When a (110)-oriented surface of TaFe [Pm-3m] (4.3 Å thick layer) is calculated with PBEsol, the surface energy γ is 2.4 J/m^2.
When the (100) surface of NbRuAu [Cmcm] (9.2 Å film) is calculated with vdW-DF (remark: doubtful: it includes the strain energy of another functional's geometry), the surface energy γ is 2.0 J/m^2.
When a (100)-oriented surface of BiInSe3 [Pnma] (14.7 Å thick layer) is calculated with SCAN (remark: doubtful: it includes the strain energy of another functional's geometry), the surface energy γ is 0.4 J/m^2.
When a (001)-oriented surface of Cs2ZrCl4Br2 [C2/m] (12.2 Å thick layer) is calculated with MACE-MPA-0 (machine-learned potential), the surface energy γ is 0.0 J/m^2.
We ran r²SCAN on a (111)-oriented surface of Cs2PoI6 [Fm-3m] (6.8 Å thick layer) and found that its surface energy γ is 0.1 J/m^2.
When a (101)-oriented surface of RuRh4Al5 [P4/mmm] (5.8 Å thick layer) is calculated with PET-OMAD-S (machine-learned potential), the surface energy γ is 2.7 J/m^2.
We ran PBEsol on a (110)-oriented surface of CaGaI3 [C2/m] (6.5 Å thick layer) and found that its surface energy γ is 0.2 J/m^2.
We ran vdW-DF2 on a (110)-oriented surface of Pt2PdB [Cmcm] (9.7 Å thick layer) (remark: doubtful: it includes the strain energy of another functional's geometry) and found that its surface energy γ is 1.1 J/m^2.
We ran PET-OMAD-S (machine-learned potential) on a (010)-oriented surface of Ag2Te3 [Immm] (13.0 Å thick layer) and found that its surface energy γ is 0.4 J/m^2.
We ran r2SCAN+D3(BJ)-ATM on a (010)-oriented surface of SrLaO4 [Cm] (10.1 Å thick layer) and found that its surface energy γ is 0.9 J/m^2.
We ran PBEsol on a (11-20)-oriented surface of ordered Li3As0.5Sb0.5 [P-6m2] (11.2 Å thick layer) and found that its surface energy γ is 0.6 J/m^2.
When a (100)-oriented surface of Fe2PtNi [I4/mmm] (5.5 Å thick layer) is calculated with HSE06 (remark: doubtful: it includes the strain energy of another functional's geometry), the surface energy γ is 2.0 J/m^2.
When the (110) surface of TiNi2Ga [P4/mmm] (4.3 Å film) is calculated with HSE06 (remark: doubtful: it includes the strain energy of another functional's geometry), the surface energy γ is 1.4 J/m^2.
When a (110)-oriented surface of Co4PdAl5 [P4/mmm] (6.0 Å thick layer) is calculated with MACE-MPA-0 (machine-learned potential), the surface energy γ is 1.8 J/m^2.
In experiments on V (bcc, Im-3m), the mean surface energy is 2.5 J/m². We ran LDA on a (001)-oriented surface of V [Im-3m] (10.4 Å thick layer) (remark: doubtful: it includes the strain energy of another functional's geometry) and found that its surface energy γ is 2.8 J/m^2.
We ran PET-MAD-S 1.6 (machine-learned potential) on a (110)-oriented surface of ZrCu2Zn [Fm-3m] (10.8 Å thick layer) and found that its surface energy γ is 1.8 J/m^2.
When a (101)-oriented surface of CaCu4Zn2 [I4/mmm] (11.7 Å thick layer) is calculated with r²SCAN, the surface energy γ is 1.4 J/m^2.
We ran r2SCAN+D3(BJ) on a (11-20)-oriented surface of BaCdOS [P6_3mc] (10.4 Å thick layer) (remark: doubtful: it includes the strain energy of another functional's geometry) and found that its surface energy γ is 0.7 J/m^2.
When a (010)-oriented surface of AuGaS2 [Cc] (8.4 Å thick layer) is calculated with r²SCAN, the surface energy γ is 0.3 J/m^2.
When a (11-20)-oriented surface of Ni3Fe [R-3m] (4.9 Å thick layer) is calculated with HSE06 (remark: doubtful: it includes the strain energy of another functional's geometry), the surface energy γ is 1.8 J/m^2.
When a (010)-oriented surface of Cs2CaClI3 [Immm] (6.0 Å thick layer) is calculated with PBEsol, the surface energy γ is 0.1 J/m^2.
We ran HSE06 on a (100)-oriented surface of YAsO [Imm2] (7.8 Å thick layer) (remark: doubtful: it includes the strain energy of another functional's geometry) and found that its surface energy γ is 0.8 J/m^2.
When the (110) surface of Fe2Pt5Ni3 [P4/mmm] (7.6 Å film) is calculated with HSE06 (remark: doubtful: it includes the strain energy of another functional's geometry), the surface energy γ is 1.9 J/m^2.
We ran r²SCAN on a (100)-oriented surface of Ca2Au2Al [C2/c] (14.8 Å thick layer) and found that its surface energy γ is 0.7 J/m^2.